Calculated properties

Formula & Space group & System & Theory & Remark & Result \\
\hline
Ti4Ru2NiAl9 & P4mm & Mn substituting for Ti (site 4 of 4), 1 in 8 & DFT-r2SCAN & - & highest spin moment of any atom 3.486 μ_B \\
Sc3CrS6 & #148 & - & PBEsol+SOC & - & highest spin moment of any atom 2.763 μ_B; magnitude of the largest atomic orbital magnetic moment 0.027 μ_B \\
Rb2LiFeF6 & #225 & - & DFT-r2SCAN & - & highest spin moment of any atom 4.253 μ_B \\
Mn3Rh2Se8 & #12 & - & HISS & not the ground state & highest spin moment of any atom 4.628 μ_B \\
GdTlS2 & R-3m & - & AM05+U+SOC & - & highest spin moment of any atom 6.841 μ_B; magnitude of the largest atomic orbital magnetic moment 0.008 μ_B \\
CrAsSe & #29 & - & DFT-PBEsol & - & highest spin moment of any atom 2.857 μ_B \\
La2Mn2O3Se2 & I4/mmm & (100) surface, 4.0 Å film & DFT-HSE06 & not the ground state & highest spin moment of any atom 4.315 μ_B \\
Pd9NiSn2 & #123 & lead at the tin position (Pb(Sn)), substituted fraction x = 1/4 & WC & doubtful & highest spin moment of any atom 0.701 μ_B \\
GdLa2O3 & - & film with its surfaces parallel to the (10-10) planes, ~9 Å thick, indexed on the ordered crystal's axes, outermost La replaced by Y & HSEsol & - & highest spin moment of any atom 6.987 μ_B \\
NiCo2O4 & I41/amd & - & DFT-HSE06 & - & highest spin moment of any atom 1.716 μ_B \\
Li2O (lithium oxide) & #225 & manganese at the lithium position (Mn(Li)), substituted fraction x = 1/32 & r2SCAN+rVV10 & - & highest spin moment of any atom 3.674 μ_B \\
EuI2 (europium(II) iodide) & #61 & - & DFT-PBEsol & - & highest spin moment of any atom 6.942 μ_B \\
CsRb2OsO4 & #119 & - & DFT-r2SCAN & - & highest spin moment of any atom 0.467 μ_B \\
InCu3Ga4O8 & Pmm2 & neutral O vacancy (site 2 of 4), 32-atom cell & vdW-DF-cx & - & highest spin moment of any atom 0.000 μ_B \\
Cs2LiCrBr6 & #164 & (11-20) slab, t_film = 11.2 Å & DFT-r2SCAN & - & highest spin moment of any atom 3.038 μ_B \\
Y2MnAsO8 & #119 & - & DFT-PBEsol & - & highest spin moment of any atom 1.432 μ_B \\
Rb2NaMnO4 & #11 & (010) slab, t_film = 8.9 Å & DFT-r2SCAN & - & highest spin moment of any atom 1.549 μ_B \\
NaRuF6 & #148 & - & DFT-PBEsol & - & highest spin moment of any atom 1.526 μ_B \\
Sr2UNiO6 & Fm-3m & - & DFT-HSE06 & - & highest spin moment of any atom 1.692 μ_B \\
delafossite YCuO2 & R-3m & Rh substituting for Cu, 25% Rh & DD-RSH-CAM & doubtful: differences from other cells or methods may come from unequal k-meshes, smearings or other settings & highest spin moment of any atom 1.503 μ_B \\
Sn3Si4Ge7 & #146 & neutral silicon-site vacancy (V(Si)) (site 1 of 2), 28-atom simulation cell & BLYP & - & highest spin moment of any atom 0.000 μ_B \\
BaVSn2F8 & #2 & (010) slab, t_film = 11.0 Å & DFT-PBEsol & - & highest spin moment of any atom 2.195 μ_B \\
NiNbO4 & #109 & - & DFT-HSE06 & - & highest spin moment of any atom 1.032 μ_B \\
Rb3NiF7 & #127 & sulfur at the fluorine position (S(F)) (6-fold site), substituted fraction x = 1/28 & MS0 & doubtful: differences from other cells or methods may come from unequal k-meshes, smearings or other settings & highest spin moment of any atom 0.831 μ_B \\